| Crystal | Space group | System | Theory | Remark | Calculated band gap [eV] | experimental value |
|---|---|---|---|---|---|---|
| SbVS$_4$ | P2/m | - | r²SCAN+rVV10 | - | 0.00 | - |
| MgTaIrZn | F$\bar{4}$3m | - | DFT (PBEsol) | doubtful: the gap is so narrow that the bands may be crossed or inverted | 0.02 | - |
| HfTa$_2$Te$_6$ | C2/m | - | optPBE-vdW | - | 0.00 | - |
| durangite (NaAlAsO$_4$F) | - | - | DFT (r2SCAN) | - | 4.66 | - |
| Ba$_2$CN$_2$Br$_2$ | C2/m | - | DFT (LDA) | - | 3.58 | - |
| V$_2$IrC | - | (11$\bar{2}$0) thin film, ca. 7 Å thick, in the ordered crystal's own setting, outermost Ir sites occupied by Co | DFT (r2SCAN) | doubtful | 0.00 | - |
| InAlPSb | P3m1 | - | HISS | - | 0.77 | - |
| Mn3Ge | Pm-3n | - | HSEsol | - | 0.00 | Mn3Ge (phase not stated): band gap 0 eV (a metal, no gap) |
| LaZrSbO$_6$ | P312 | (11$\bar{2}$0) face, 10.8 Å thick layer | hybrid DFT (HSE06) | - | 4.55 | - |
| YZn$_2$Ga$_2$ | I4/mmm | (100) face, 12.1 Å thick layer | DFT (PBEsol) | - | 0.00 | - |
| KCdAs | P4/nmm | (100) face, 9.0 Å thick layer | TASK | - | 1.68 | - |
| TaRuSi | P21/m | - | HISS+SOC | - | 0.00 | TaRuSi (oI36, Ima2): band gap 0 eV (a metal, no gap) |
| Zr$_2$PtGa$_2$ | P4/mbm | (100) face, 6.5 Å thick layer | DFT (PBEsol) | - | 0.00 | - |
| PdGeS$_3$ | Cmc2$_1$ | - | HSE12 | - | 2.06 | - |
| Cd$_3$HgS$_2$SeTe | Amm2 | - | r²SCAN+D3(BJ) | - | 0.24 | - |
| ZrTe3 | P21/m | - | MN12-SX | - | 0.00 | band gap 0 eV (monoclinic, a metal, no gap) |